Simulation summary

crystal, symmetry, case, method, remark, result
clean W(110), -, "reaction Hacac → C5H7O2* + H* (by C-H scission; Hacac = acetylacetone (enol)), 1.13 nm² cell", rev-vdW-DF2//r²SCAN+rVV10, r2SCAN+rVV10 missed its lab check on barriers, activation barrier relative to the adsorbed state 0.18 eV; TS energy relative to separated reactants -2.43 eV
amorphous Al₂O₃ film on amorphous In₃GaZn₂O₈, -, O atom (bonded to 2 Al at 1.72 to 1.93 Å and 1 In at 2.11 Å; 2.4 Å from the defect's centre; 0.9 Å into the amorphous Al2O3 from the interface) at an O vacancy (charge +2; 0.1 Å into the amorphous In3GaZn2O8 from the interface) in a stack, PBEsol ΔSCF on HSE06 geometries, atoms' shifts narrowly missed their lab check; one small model of the interface; includes a wider rearrangement of the stack; atoms move off their sites; includes this model's interface dipole, "O 1s core-level shift with respect to the mean binding energy in the interior of a-In₃GaZn₂O₈ without the defect 0.75 eV; oxygen 1s chemical shift excluding final-state screening, referred to the average photoemission line inside the amorphous In₃GaZn₂O₈ film without the defect -0.14 eV; final-state relaxation component of the oxygen 1s photoemission shift from the average line inside the amorphous In₃GaZn₂O₈ before the defect is introduced 0.89 eV"
m-HfO₂, -, "F(O)–F(O) pair, in its lowest form at each charge", DFT (r2SCAN), the supercell may bias an open shell's anisotropy; not checked against measurements, "dE_f/dε_∥ ((001) biaxial strain, tension positive, charge state -1, E_F = E_VBM) 20 meV/%; formation energy strain slope, uniaxial tension ∥ [100], q = -1, E_F − E_VBM = 0 26 meV/%"
dissociation of adsorbed CH₂CHCHCCH₂ into adsorbed CH₂CCHCCH₂ and H on Mo(111), -, -, RPBE//rev-vdW-DF2, -, "intrinsic activation energy of the surface step, from the adsorbed reactant 0.58 eV; E_TS relative to the gas-phase reactant -1.56 eV"
α-GaN, -, "Fe(Ga) center, charge 0, spin 5/2, about C3v symmetry, nucleus: Ga with 4 N at 1.95 to 1.96 Å, 5.18 Å from the atom with the most spin", hybrid DFT (HSE06), the isotropic part lacks core polarization, gallium-69 hyperfine parameter along the principal axis of weakest coupling -0.54 MHz; middle principal value of A(⁶⁹Ga) by magnitude -0.86 MHz; ⁶⁹Ga principal hyperfine coupling constant (largest in magnitude) -0.86 MHz
aqueous cleavage of the Hf-O bond of Hf(OH)3-OTi(OH)3 (a cluster model of doped or mixed HfO2) by HF2⁻, -, "3 further explicit waters, etchant at 1 mol/L, a path on which the metal first binds the new group", ωB97M-V/SMD//B3LYP-D4, "this method missed its lab check; includes the metal's uptake of water; the metal may hold too few waters; forms with a further bridge, which can be much lower, were left out", ΔE_elec of TS4 (Hf–O cleavage) vs. separated reactants -139.8 kJ mol⁻¹; E_el(product complex) − E_el(separated reactants) -184.7 kJ mol⁻¹
Si2N2O, Cmc21, "Zn on Si's site, in its lowest form at each charge", DD-r²SCAN, not checked against measurements, relaxation volume in charge state 0 9.0 Å^3
bare Ru(0001), -, "trichloro(cyclopentadienyl)hafnium adsorbed on a full inhibitor layer of acetylacetone (enol) (bound by Hacac → C5H7O2* + ½ H2; 2.5 per nm²), less one molecule per cell,, 1.57 nm² cell", optB88-vdW//r²SCAN+rVV10, not checked against measurements, energy change on adsorption of the intact molecule (negative if bound) -1.24 eV
AlH2(iPr-amd) adsorbed on Al/Co-terminated CoAl(110), -, "iPr-amd: N,N'-diisopropylacetamidinate", RPBE//rev-vdW-DF2, the same calculation in rev-vdW-DF2 missed its lab check, "energy of adsorption (negative = exothermic) -2.53 eV; formation energy relative to Al(s), CH₄(g), NH₃(g) and H₂(g) 5.41 eV"
diamond cubic Si, -, "Oᵢ–Au(Si) pair, charge 0, spin 1/2, about Cs symmetry, nucleus: Si with 4 Si at 2.33 to 2.36 Å, 4.72 Å from the atom with the most spin, mean of 2 alike", PBEsol on HSE06 geometries, the isotropic part lacks core polarization, A_iso(²⁹Si) -10.4 MHz; axial spin-dipolar term b of the ²⁹Si A-tensor (A∥ = a_iso + 2b) -2.40 MHz
RhAl, Pm-3m, "free-standing 1.47 nm thick (110) film, 7 atomic layers", RPBE on rescaled r²SCAN geometries, not checked against measurements, energy per atom relative to the bulk crystal at 0 K 0.184 eV atom⁻¹; surface excess energy based on nominal area at 0 K 1.60 J/m^2
gaseous Si(NEt2)2, -, name: bis(diethylamido)silicon, ωB97X-D3(BJ), -, distance from central Si to ligand N 1.728 Å; N-Si-N bond angle 106 deg
gas-phase dissociative ionization e⁻ + P(vinyl)2 → P(vinyl) + C2H3⁺ + 2 e⁻, -, -, r²SCAN-D4//ωB97X-D3(BJ), not checked against measurements, thermochemical threshold E_th(0 K) 11.97 eV
underdense amorphous InGaZnO₄ of density 5.24 g/cm³, -, "Zn atom (bonded to 3 O at 1.85 to 1.91 Å), defect-free, quenched sample 3", DFT (r2SCAN), such values missed their lab check; a learned potential made the glass, ⁶⁷Zn C_Q 53.8 MHz; electric field gradient asymmetry parameter 0.32
gas-phase dissociative ionization e⁻ + Fe(chd)(CO)2 → Fe(CO)2⁺ + chd + 2 e⁻, -, "chd: 1,3-cyclohexadiene", r²SCAN-D4//ωB97X-D3(BJ), not checked against measurements; a ground state's spin is unsure, thermochemical threshold E_th(0 K) 9.35 eV
ZnF₂(110) slab, -, "reaction Zn(NMe2)* + F* → Zn vacancy + ZnF(NMe2)(g) at a top Zn atom (originally bonded to 5 F), 1.65 nm² cell", ωB97M-V//r²SCAN+rVV10, not checked against measurements, etch product desorption energy 3.50 eV
amorphous In-Zn oxide (In:Zn = 1:1), -, "O atom (bonded to 3 In and 1 Zn; 3.60 Å from the defect) at an O vacancy holding one H (charge -1; as H on metal; the missing O was bonded to 4 In; nearest metals In at 1.9 Å, In at 2.1 Å, In at 2.3 Å, In at 2.6 Å and Zn at 3.1 Å)", HSE06 on r²SCAN geometries, "such values missed their lab check; a learned potential made the glass; it may ionize in a larger cell; metals trap two of the electrons, and in HSE06 such forms are almost never as stable as charge +1", ¹⁷O C_Q 2.59 MHz
wurtzite-type ZnO with strontium substituted on 8.33% of the cation sites, -, "stress-free, one quasi-random Zn44Sr4O48 cell", DFT-PBEsol, the same calculation in r2SCAN+rVV10 missed its lab check, ε_∞ perpendicular to c 4.95; ion-clamped dielectric constant parallel to c 5.02
amorphous SiO2 with 4.1 OH per nm², -, "etch step (*O)3SiF + H2O(g) + H2O(g) → (*O)2SiF(OH) + *OH + H2O(g) (H2O breaking the Si-O back bond, with a second H2O as the proton's relay), at the Si that starts bonded to F at 1.58, O at 1.60, O at 1.61 and O at 1.63 Å, whose 1.61 Å bond breaks, 1.45 nm² cell", transition-state theory on rev-vdW-DF2//r²SCAN+rVV10, "r2SCAN+rVV10 missed its lab check on barriers; a higher saddle may lie on the way; one patch of a glass that a learned potential made; one site of one small amorphous model; other bonds change too; the reference surface relaxed to a lower form; the surface is metastable, as it has a lower form", log10 of the rate constant in s⁻¹ for reaction from the adsorbed state at 25 °C -2.2; log10 of the rate constant in s⁻¹ for reaction from the adsorbed state at 250 °C 2.8; log10 of the rate constant in s⁻¹ for reaction from the adsorbed state at 600 °C 5.3
gaseous GeH3Cl, -, name: chlorogermane, ωB97M-V//ωB97X-D3(BJ), -, first vertical ionization energy 11.29 eV
dissociation of adsorbed NH₃ into adsorbed NH₂ and H on Ni(111), -, -, rev-vdW-DF2, not checked against measurements, "reaction energy relative to isolated adsorbed species, without coadsorbate interactions 0.02 eV"
C2H4 adsorbed on Si-terminated C49-TiSi2(021) (axes a < c < b), -, -, rev-vdW-DF2, -, shortest C–Si bond length between adsorbate and surface 1.95 Å; longest C-H bond length in the adsorbate 1.12 Å; intramolecular C–C bond length of the adsorbed species 1.56 Å
an extra N atom in amorphous Ti42Si8N50, -, "in one cell, at the highest saddle of the easiest endless path, with nearby atoms Ti 1.89, Ti 1.99, Si 2.21 Å away, without zero-point energy", RPBE on rescaled r²SCAN geometries, "not checked against measurements; exchange with the host's own atoms wasn't searched, and may be easier; for H in metallic glasses such barriers are mostly above the measured ones; a learned potential made the glass", energy barrier to permeation per permeating atom measured from gas-phase N₂ 1.71 eV
"monolayer of MoS2, then modified (S replaced by O: 2.9 per nm²)", -, "recoil ejection of MoO from the surface, kick along the outward normal to the group MoO as a whole with ligands that it shared with its neighbours, which has 4 Mo-S, 1 Mo-O and 2 O-Mo bonds to the surface and whose Mo lies 1.66 Å below the highest atom, 1.40 nm² cell at 0 K, one trajectory after a recoil of 19.29 eV", r²SCAN molecular dynamics, -, normal component of the MoO kinetic energy after 95.3 fs 2.94 eV; normal component of the MoO kinetic energy after 118.99 fs 2.99 eV; normal component of the MoO kinetic energy after 144.76 fs 1.01 eV; normal component of the MoO kinetic energy after 183.36 fs 0.94 eV; normal component of the MoO kinetic energy after 220.67 fs 1.11 eV
"In-doped layered hexagonal GaN (41.7% of cation sites, layers held flat)", -, "stress-free, one quasi-random Ga28In20N48 cell", r²SCAN+rVV10, -, average Bader charge of Ga 1.67 e; average Bader charge of In 1.63 e; average Bader charge of N -1.65 e
clean Co(0001), -, "reaction Hf(NMe2)4 → Hf(NMe2)3* + NMe2* (Hf(NMe2)4 = tetrakis(dimethylamido)hafnium) at a full inhibitor layer of 3-hexyne (bound by hexyne → C6H9* + ½ H2; 3.4 per nm²), less one molecule per cell,, 1.47 nm² cell, gas at 10 Pa", transition-state theory on rev-vdW-DF2//r²SCAN+rVV10, "not checked against measurements; from a constrained structure, not a true saddle; the product can fall back, so it assumes a further step that takes 1 s; with estimated vibrations", "log10 of the net rate per site in s⁻¹ at 150 °C, ignoring competing reactions -28.7; log10 of the net rate per site in s⁻¹ at 250 °C, ignoring competing reactions -26.7; log10 of the net rate per site in s⁻¹ at 350 °C, ignoring competing reactions -25.4"
gaseous AsMe, -, name: methylarsenic, ωB97X-D3(BJ), -, Hirshfeld atomic charge of As 0.05 e; q_Hirshfeld(CH₃) -0.05 e; net Hirshfeld spin population at the As site 1.84; net Hirshfeld spin population (α − β) on Me 0.16
GaAs, F-43m, "P on As's site at the antiphase boundary on (110), after sliding sideways from the ideal structure, charge 0, relative to its site in the bulk", PBEsol on rescaled r²SCAN geometries (VASP), not checked against measurements; the reference site may not be converged, "segregation energy at a site with 1 arsenic and 3 gallium neighbours, 1.1 Å from the fault centre 0.022 eV; site energy ΔE for 4-fold Ga coordination, 3.0 Å from the central plane of the planar defect -0.022 eV"
the gas-phase reaction Cu(dmp)2 → Cu(dmp) + dmp, -, dmp: 3-dimethylaminopropyl, PBE0-D3(BJ), not checked against measurements, "reaction enthalpy for bond cleavage at 298 K 200.9 kJ mol⁻¹; reaction entropy change at 298 K, 1 bar 230 J/(mol K)"
4H-CSi, -, "Ca(Si) center, on the quasi-cubic site of Si, net spin 2 μB at charge 0 and 1 μB at charge -1", HISS, the spin is unsure; such values missed their lab check, "ΔE_rel at q = 0, initial geometry q = -1 0.49 eV; Huang–Rhys factor S for relaxation in charge state 0 from the geometry of charge state -1 8.5; effective vibrational energy ħΩ of the charge 0 state along the 0/-1 configuration coordinate 52 meV; ΔE_rel at q = -1, initial geometry q = 0 0.51 eV; Huang–Rhys factor S for relaxation in charge state -1 from the geometry of charge state 0 8.5; effective vibrational energy ħΩ of the charge -1 state along the 0/-1 configuration coordinate 54 meV"
"tetragonal ZrO₂:Ce (P42/nmc, Ce at 12.5% of cations)", -, "stress-free, one quasi-random Zr28Ce4O64 cell", DFT-PBEsol, the same calculation in r2SCAN+rVV10 missed its lab check, "ε_r^S (static, mean) 47.7; lowest principal static κ at fixed strain 22.8; median principal value of the static relative permittivity tensor, constant strain 57.6; highest principal static relative permittivity at constant strain 62.8"
amorphous Ga-Zn-O with Ga:Zn = 5:1, -, "O atom (bonded to 2 Ga; 3.14 Å from the defect) at an O vacancy holding one H (charge -1; as H on metal; the missing O was bonded to 3 Ga; nearest metals Ga at 1.5 Å, Ga at 1.7 Å, Ga at 1.9 Å, Ga at 3.3 Å and Ga at 3.5 Å)", DFT (r2SCAN), "such values missed their lab check; a learned potential made the glass; metals trap two of the electrons, and in HSE06 such forms are almost never as stable as charge +1; the sign means little, as η is near 1", ¹⁷O C_Q -5.08 MHz; electric field gradient asymmetry parameter 0.91